First-principles data

With PBEsol on HSE06 geometries, we obtain for the (P_{Si} + S_{O}) complex in alpha-quartz silicon(IV) oxide (charge 0, spin 1/2, about C1 symmetry, nucleus: Si with 4 O at 1.61 to 1.63 Å, 3.09 Å from the atom with the most spin) (remark: this charge is never the stable one; the isotropic part lacks core polarization) an isotropic hyperfine constant a(²⁹Si) of -21.9 MHz and a silicon-29 dipolar hyperfine coupling constant (A∥ − A_iso)/2 of -1.09 MHz.